CaNiN (calcium nickel nitride) (space group P4<sub>2</sub>/mmc)
functional: r2SCAN
E<sub>form</sub>: -0.8 eV per atom

SbI (antimony monoiodide) (space group C2/m)
functional: rev-vdW-DF2
E<sub>form</sub>: -0.2 eV per atom

YAlF6 (space group Fm-3m)
functional: r²SCAN0
computed min. direct gap: 10.82 eV
mass per unit volume: 3.09 g/cm^3

LiBeF<sub>3</sub> (lithium trifluoroberyllate) (space group Ibam)
functional: HSE06
average volume per atom: 12 A^3/atom